| Formula | System | Theory | Remark | Result |
|---|---|---|---|---|
| Pbcn W₂C(010)/P2₁ Te₂O₅(001) | - | r2SCAN+rVV10 | this method failed a lab check: work of separation | interface separation energy 3.62 J/m² |
| a-Al₀.₆Nb₀.₄O₁.₉–4H-SiC interface | - | r2SCAN with hybrid band edges | a learned potential made the glass; this method failed a lab check: barrier for electrons | conduction band offset (CBO, Al₀.₆Nb₀.₄O₁.₉ minus 4H-SiC) 0.015 eV |
| P4/mbm Nb₃Si₂(111)/R3̄m Sb₂Te₃(0001) | - | r2SCAN+rVV10 | - | shortest distance across the interface 2.65 Å; interface dipole Δ -0.63 eV |
| amorphous-SiO₂/mostly crystalline HfO₂ interface with an oxide layer of V and W in a 75:25 ratio | - | r2SCAN with HSE06's opening | a learned potential made the glass | calculated slab band gap 2.960 eV |
| P6₃/mmc Hf₂S(0001) on top of P6₃/mmc CuAlO₂(101̄0) | - | r2SCAN+rVV10 with HSE06 band edges | this method failed a lab check: a barrier's change between two metals on one substrate | electron injection barrier 1.22 eV; hole injection barrier 2.28 eV |
| amorphous La0.9Nb0.1O1.6 on GaN | - | r2SCAN with hybrid band edges | a learned potential made the glass; this method failed a lab check: barrier for electrons | conduction band offset (CBO, La₀.₉Nb₀.₁O₁.₆ minus GaN) 1.679 eV |
| a-Al₀.₇Zr₀.₃O₁.₂N₀.₃–4H-SiC interface | - | r2SCAN with hybrid band edges | a learned potential made the glass; this method failed a lab check: barrier for electrons | conduction band offset (CBO, Al₀.₇Zr₀.₃O₁.₂N₀.₃ minus 4H-SiC) 0.598 eV |
| TaNi₂/GaAs(100) contact | - | r2SCAN with HSE06 band edges | this method failed its lab check | electron injection barrier 0.74 eV; hole injection barrier 0.49 eV |
| Fm3̄m Na₂S(111) with a Pnma CaTiO₃(010) overlayer | - | r2SCAN+rVV10 with HSE06 band edges | - | valence band offset of CaTiO₃ with respect to Na₂S -1.75 eV; conduction band offset of CaTiO₃ with respect to Na₂S -1.41 eV |
| F4̄3m InAs(110) with an I4̄2d CuAlTe₂(110) overlayer, lattice match 3 | - | r2SCAN+rVV10 with dielectric-dependent hybrid r2SCAN band edges | this method missed its lab check | valence band offset of CuAlTe₂ with respect to InAs -0.06 eV; conduction band offset of CuAlTe₂ with respect to InAs 1.89 eV |
| Sb-for-N substitution at the Pd/GaN interface, Pd(001) on GaN(0001) | 0.71×10¹⁴ per cm² | r²SCAN | the reference site may not be converged; an idealized interface; this method failed its lab check on Si and Ge | E_seg (relative to bulk GaN) -5.20 eV |
| Ti₂AlN/InP(100) contact | - | r²SCAN | - | interfacial energy per unit area (γ_int) -0.84 J/m² |
| I4₁/a HfGeO₄(112)/P3̄m1 Hf₂N₂S(0001) | - | r2SCAN+rVV10 | - | interface separation energy 2.82 J/m²; shortest distance across the interface 1.91 Å; interface dipole Δ 0.97 eV |
| Cmcm HfGe₂(010)/Fm3̄m ZrO₂(110) | - | r2SCAN+rVV10 | - | shortest distance across the interface 2.12 Å; interface dipole Δ 2.21 eV |
| I4/mmm Sr₂TiO₄(001) with a Fm3̄m PbS(100) overlayer | - | r2SCAN+rVV10 with HSE06 band edges | - | valence band offset of PbS with respect to Sr₂TiO₄ 1.96 eV |
| P4/nmm PbBrF(001) with a P6̄m2 InSe(0001) overlayer | - | r2SCAN+rVV10 with HSE06 band edges | - | valence band offset of InSe with respect to PbBrF 1.92 eV |
| interface between largely disordered Sc and a-HfO₂, interfacial oxygen 4.5 nm⁻² | - | r2SCAN with HSE06 band edges | a learned potential made the glass; doubtful | hole injection barrier 4.565 eV |
| I4/mmm XeF2(101) on P3121 Te(10-10) | - | r2SCAN+rVV10 with HSE06 band edges | - | valence band offset of XeF₂ with respect to Te -3.45 eV; conduction band offset of XeF₂ with respect to Te 0.01 eV |
| Hf₂Au/AlAs(001) contact | - | r²SCAN | - | interfacial energy per unit area (γ_int) 0.61 J/m² |
| R3m NiS(101̄1) on top of P4̄2₁m BaS₃(001) | - | r2SCAN+rVV10 with HSE06 band edges | this method failed a lab check: a barrier's change between two metals on one substrate | electron injection barrier 1.37 eV; hole injection barrier 1.08 eV |
| Sn in place of Si at the interface of C54-TiSi2(111) on Si(001) | 1.12×10¹⁴ per cm² | r²SCAN | an idealized interface; this method failed its lab check | energy on the substitutional site in the interior of Si relative to the main interface site 0.46 eV; E(Si site, 7th Si atomic layer) − E(main interface site) 0.44 eV; dopant energy on the Si lattice site in the third Si atomic layer from the interface, relative to the primary interface site 0.24 eV; energy for Si-site substitution in the second atomic layer of Si with respect to the main interfacial site 0.00 eV; energy difference ΔE for Si-site substitution in the first Si atomic layer, measured from the main interface site 0.19 eV; relative energy of a dopant substituting for Si in bulk C54 TiSi₂ (main interface site = 0) 1.25 eV |
| I41/amd Mo2N(001) on P4/nmm PrOBr(001) | - | r2SCAN+rVV10 | this method failed a lab check: work of separation | interface separation energy 0.58 J/m² |
| P4/mmm FePt(001)/Fm3̄m ScSb(100) | - | r2SCAN+rVV10 | - | interface separation energy 2.46 J/m²; shortest distance across the interface 2.63 Å; work function difference (FePt minus ScSb) 0.86 eV |
| PtGe/GaN(0001) contact | - | r2SCAN with HSE06 band edges | this method failed its lab check | electron injection barrier 1.35 eV; hole injection barrier 1.80 eV |
| Rh(111)/monolayer PtS₂ | - | r2SCAN+rVV10 | - | unrelaxed work of separation W_sep 2.015 J/m²; monolayer–substrate separation 2.037 Å; contact work function 5.232 eV; E_vac(with sheet) − E_vac(without sheet) 0.190 eV |
| P3̄m1 Ag₂BaS₂(0001) with an I4̄m2 KGa₃(110) overlayer | - | r2SCAN+rVV10 with HSE06 band edges | - | valence band offset of KGa₃ with respect to Ag₂BaS₂ 1.03 eV; conduction band offset of KGa₃ with respect to Ag₂BaS₂ -0.44 eV |
| a-Al₀.₆Ti₀.₄O₁.₂₄N₀.₃₁–GaN interface | - | r²SCAN | a learned potential made the glass | density of the dielectric 3.210 g/cm³; optical dielectric constant of the insulator 4.078 |
| Au(001) in contact with ZnAl₂O₄(001) | - | r2SCAN+rVV10 with HSE06 band edges | - | electron injection barrier 2.66 eV |
| Ia3̄ La₂O₃(110)/Cmce P(010) | - | r2SCAN+rVV10 | - | interface separation energy 0.44 J/m²; shortest distance across the interface 2.96 Å; interface dipole Δ -0.78 eV |
| Pmmn TaNi₃(001) on top of R3̄m MgCN₂(011̄2) | - | r2SCAN+rVV10 with HSE06 band edges | this method failed a lab check: a barrier's change between two metals on one substrate | electron injection barrier 2.66 eV; hole injection barrier 2.37 eV |
| In₀.₂₅Al₀.₆₈₇₅Ga₀.₀₆₂₅N/In₀.₁₈₇₅Al₀.₅Ga₀.₃₁₂₅N interface, pseudomorphic on GaN(101̄0) | - | HSE06 with spin–orbit coupling | this method failed a lab check: barrier for holes | valence band offset of In₀.₂₅Al₀.₆₈₇₅Ga₀.₀₆₂₅N with respect to In₀.₁₈₇₅Al₀.₅Ga₀.₃₁₂₅N -0.121 eV |
| Fm3̄m Mg₂Sn(111) with a F4̄3m ZnTe(110) overlayer | - | r2SCAN+rVV10 with HSE06 band edges | - | valence band offset of ZnTe with respect to Mg₂Sn -1.03 eV; conduction band offset of ZnTe with respect to Mg₂Sn 0.96 eV |